Computed values

electron-induced ionization and fragmentation of an isolated HOCH₂CH₂OH molecule into a rearranged CH₂CH₂OH⁺ ion and a neutral OH fragment (2 outgoing electrons), parent molecule: ethylene glycol by r2SCAN-D4//ωB97X-D3(BJ) => minimum energy thermochemically required for the reaction at 0 K 10.23 eV
amorphous Ga-Zn oxide (Ga:Zn = 5:1), O atom (bonded to 3 Ga; 3.94 Å from the defect) at interstitial H (charge +1; as a hydroxyl; nearest metals Ga at 2.5 Å, Ga at 2.5 Å, Zn at 2.6 Å, Zn at 2.9 Å and Ga at 3.1 Å) by r²SCAN (remark: not checked against measurements; a learned potential made the glass; without the cell's charged background, about 0.2 eV higher per unit of positive charge; with the core hole its sign may differ) => initial-state oxygen 1s core-electron binding energy minus its mean value in the film without defects -0.11 eV, O 1s BE shift (initial state only, same atom, defective minus pristine) 0.16 eV
Zn(C2H5)(hfac) adsorbed on Ir(111), hfac: hexafluoroacetylacetonate by optB88-vdW//rev-vdW-DF2 (remark: the same calculation in rev-vdW-DF2 missed its lab check; some starts fell apart, so it may be short-lived) => adsorption energy ΔE_ads (exothermic negative) -2.60 eV, formation energy referenced to solid Zn and gas-phase CH₄, H₂O, HF and H₂ 8.35 eV
aqueous cleavage of the Si-N bond of SiCl(OH)2-NHSiH3 (a cluster model of nitride with leftover Cl) by HF2⁻, 3 further explicit waters, etchant at 1 mol/L by LC-ωPBE-D3(BJ)/SMD//B3LYP-D4 (remark: this method missed its lab check) => ΔGRC relative to isolated reactants (T = 25 °C) 11.2 kJ mol⁻¹, G(product complex) − G(separated reactants) at 25 °C -37.1 kJ mol⁻¹
monoclinic gallium oxide (C2/m, No. 12), β-Ga2O3 structure, b < c < a, β = 104°, uniaxial tensile stress along [010] by RPBE => true stress at 1% elongation 2.24 GPa, true stress at 2.5% elongation 5.31 GPa, true stress at 5% elongation 9.66 GPa, true stress at 7.5% elongation 13.1 GPa
aqueous oxidation of the Ge-Ge bond of Ge(SiH3)2(OH)-GeH3 (a cluster model of SiGe) by HO2⁻, microsolvated by 3 additional waters, 1 mol/L etchant, concerted oxidation by ωB97M-V/SMD//B3LYP-D4 (remark: this method missed its lab check) => ΔGRC relative to isolated reactants (T = 25 °C) 12.4 kJ mol⁻¹, Gibbs energy of the transition state relative to the separated reactants (2 Ge-O bonds form, Ge-Ge breaks, O-O breaks and H transfer, 25 °C) 79.6 kJ/mol, G(product complex) − G(separated reactants) at 25 °C -344.5 kJ mol⁻¹
hexagonal silicon carbide (P6₃mc, No. 186), 4H, compression ∥ [101̄0], uniaxial stress condition by r²SCAN => relative volume change at 12% compressive strain -8.0 %, relative volume change at 14% compressive strain -9.1 %, relative volume change at 16% compressive strain -10.1 %, relative volume change at 16.6% compressive strain -10.3 %, relative volume change at 17.3% compressive strain -10.6 %, relative volume change at 18% compressive strain -10.9 %
amorphous In-Ga-Zn-O (In:Ga:Zn = 1:3:6), Zn atom (bonded to 5 O at 1.87 to 2.23 Å), quenched, defect-free, sample ID 1 by r²SCAN (remark: such values missed their lab check; a learned potential made the glass) => C_Q(⁶⁷Zn) -22.5 MHz, electric field gradient asymmetry parameter 0.37
dissociation of adsorbed Si₂Cl₆ into 2 adsorbed SiCl₃ on Si-terminated PtSi(011) (lattice parameters b < a < c) by harmonic transition-state theory on r2SCAN+rVV10//rev-vdW-DF2 (remark: the same calculation in rev-vdW-DF2 missed its lab check on barriers; DFT didn't follow the whole path) => log10 of the forward rate coefficient in s⁻¹ at 200 °C 8.0, log10 of the forward rate coefficient in s⁻¹ at 300 °C 8.7, log10 of the forward rate coefficient in s⁻¹ at 400 °C 9.3, log₁₀(k_−1/s⁻¹), reverse step, per site with θ = 1 for each reacting adsorbate, T = 300 °C -8.8, reactive sticking coefficient at 300 °C (log10) -3.6
a shorted capacitor of tetragonal (P4mm) PbTiO3 (001) between TiN(001) electrodes, 16 cation planes thick, ending in TiO2 below and PbO above, rock-salt TiN strained to fit the film, abrupt single-domain model, polarized toward the top interface, at the interface that the polarization points away from by r2SCAN+rVV10 (remark: not checked against measurements; the electrode is strained by up to 8.1%) => area density of Ti···Ti contacts spanning the film–electrode interface 26.6 per nm², minimum Ti–Ti contact distance across the film/electrode interface 3.06 angstrom, Ti–Ti distance averaged over contacts spanning the film–electrode interface 3.06 angstrom
gas-phase reaction Zn(mmp)2 → Zn(mmp) + mmp, mmp: 1-methoxy-2-methyl-2-propoxo by PBE0-D3(BJ) (remark: not checked against measurements) => BDE_298 377.1 kJ mol⁻¹, ΔrS(298 K, 1 bar) 220 J/(mol K)
HCOOH(ads) on Si₀.₅Ge₀.₅(100)-(2×1)-H, with two H per dimer, one on each atom, molecular adsorbate, areal density 0.82 nm⁻² by HSE06-D3//r2SCAN+rVV10 (remark: not checked against measurements; one random arrangement of the alloy; at best metastable, as a reacted form is lower in r2SCAN+rVV10) => adsorbate binding energy Eb (more negative = stronger binding) -0.33 eV